Formula & Space group & Functional & Result \\
\hline
Y3Mg2In & P-3m1, No. 164 & r2SCAN & elastic shear modulus 31.6 GPa; E-modulus 78.7 GPa; transverse contraction ratio 0.24; D_calc 4.40 g cm⁻³; bulk modulus 51.2 GPa; universal anisotropy index A^U 2.4 \\
BaPdCuAl5 & Imm2, No. 44 & r2SCAN & Bader partial charge averaged over Ba sites 1.16 e; Bader partial charge averaged over Pd sites -3.42 e; Bader partial charge averaged over Cu sites -2.50 e; Bader partial charge averaged over Al sites 0.95 e \\
TlAgMoO4 & P21/m, No. 11 & r2SCAN & formation energy relative to the convex hull 50 meV/atom; atomization energy per atom 4.58 eV atom⁻¹; D_calc 5.91 g cm⁻³; heat of formation with spin-orbit effects included -1.419 eV atom⁻¹ \\
Mg2Pd4Au3 & C2/m & r2SCAN & Bader partial charge averaged over Mg sites 1.63 e; Bader partial charge averaged over Pd sites -0.41 e; Bader partial charge averaged over Au sites -0.54 e \\
NH4TlCl4 & I41/a, No. 88 & r2SCAN+rVV10 & main component Vzz of the EFG tensor at H 3.04 ×10²¹ V/m²; H-site field-gradient asymmetry parameter 0.01; magnitude of e²qQ/h at the H site 0.210 MHz; highest zero-field quadrupole resonance frequency of the H nuclei 0.158 MHz; main component Vzz of the EFG tensor at Cl 20.3 ×10²¹ V/m²; Cl-site field-gradient asymmetry parameter 0.08 \\
Cs2Sb2OF10 & P2/c, No. 13 & r2SCAN & formation energy relative to the convex hull 0.0 meV/atom; atomization energy per atom 3.92 eV atom⁻¹; D_calc 4.42 g cm⁻³; heat of formation with spin-orbit effects included -2.705 eV atom⁻¹ \\
Bi6CdNb3O18 & P1, No. 1 & r2SCAN & volume per atom 14.4 Å³ per atom \\
CaMg6ZnO8 & P4/mmm, No. 123 & r2SCAN & Pugh's ratio B/G 1.40; speed of sound (longitudinal) 8.88 km s⁻¹; transverse elastic wave velocity vt 5.37 km s⁻¹; vm 5.94 km s⁻¹; characteristic Debye temperature Θ 820 K; minimum lattice thermal conductivity κ_min 2.4 W m⁻¹ K⁻¹ \\